Calculated properties

At the PBEsol level, K diffusing interstitially in 2H-AlN (path: the lowest for long-range travel within one plane, charge +1) (remark: depends on the cell's size; not checked against measurements) shows a migration barrier of 1.06 eV.

At the r2SCAN-D4//ωB97X-D3(BJ) level, the gas-phase dissociative electron attachment e⁻ + FeCpCl → FeCl⁻ + Cp (remark: not checked against measurements) shows a thermochemical threshold energy at 0 K of 2.13 eV.